Computed values

Compound  System  Theory  Remark  Zn 2p BE shift vs. mean Zn BE of the defect-free film [eV]
a-InGaZnO4 (cooling rate 3 K/ps)  Zn atom (neighbours O at 1.90, 1.98 and 2.04 Å; H at 1.74 Å; nearest metal Ga at 2.85 Å; 1.74 Å from the defect) at an O vacancy holding one H (charge +1; as H on metal; the missing O was bonded to 2 In and 1 Zn; nearest metals Zn at 1.8 Å, In at 2.1 Å, In at 2.1 Å, Ga at 3.3 Å and Zn at 3.5 Å)  HSE06 ΔSCF on r2SCAN geometries  not checked against measurements; a learned potential made the glass; without the cell's charged background, about 0.2 eV higher per unit of positive charge  0.73
amorphous mixed oxide of indium, gallium and zinc in the atomic proportions 5:1:6  Zn atom (neighbours O at 1.97, 2.00, 2.09 and 2.19 Å; H at 1.82 Å; nearest metal In at 3.02 Å; 1.82 Å from the defect) at an O vacancy holding two H (charge 0; as two H on metals; the missing O was bonded to 1 In and 3 Zn; nearest metals Zn at 1.9 Å, Zn at 1.9 Å, In at 2.1 Å, Zn at 2.2 Å and In at 3.6 Å)  HSE06 ΔSCF on r2SCAN geometries  not checked against measurements; a learned potential made the glass  -0.16
amorphous mixed oxide of indium, gallium and zinc in the atomic proportions 2:1:1  Zn atom (neighbours O at 1.89, 1.96, 2.03 and 2.20 Å; nearest metal Zn at 2.76 Å), defect-free quenched configuration #4  r2SCAN ΔSCF  not checked against measurements; a learned potential made the glass  0.08
amorphous ternary oxide containing gallium and zinc in a mole ratio of 1 to 5  Zn atom (with a share of the trapped electrons; neighbours O at 1.94 and 2.00 Å; nearest metal Zn at 2.43 Å; 2.22 Å from the defect) at an O vacancy holding one H (charge -1; as H on metal; the missing O was bonded to 4 Zn; nearest metals Zn at 1.7 Å, Zn at 2.1 Å, Zn at 2.2 Å, Zn at 2.7 Å and Ga at 3.1 Å)  r2SCAN ΔSCF  not checked against measurements; a learned potential made the glass; it may ionize in a larger cell; metals trap two of the electrons, and in HSE06 such forms are almost never as stable as charge +1; without the cell's charged background, about 0.2 eV higher per unit of positive charge  -0.49